First-principles data

compound; symmetry; case; theory; remark; pair interaction energy (negative = attractive) [eV]
Ge9Si25P2; Cm; far pair; r²SCAN; -; -0.052
Tl6SeI5; Cm; close pair; r2SCAN+rVV10; doubtful; -0.998
Ge3Sc6Sb6As2Te19; Cm; close pair; rVV10; -; -0.982
Ca6Cu3Al19Sn2; P1; close pair; r²SCAN; doubtful: it includes the strain energy of another functional's geometry; 0.541
Na4Li2MnBrCl7; P42/mmc; middle pair; SevenNet-l3i5 (machine-learned potential); -; -0.008
Si6CN7; Pm; middle pair; LDA; doubtful: it includes the strain energy of another functional's geometry; -0.151
AlSn7Te8; I4/mmm; far pair; MACE-MPA-0 (machine-learned potential); -; 0.109
GeSn3PO7; P1; close pair; LDA; doubtful: it includes the strain energy of another functional's geometry; -2.215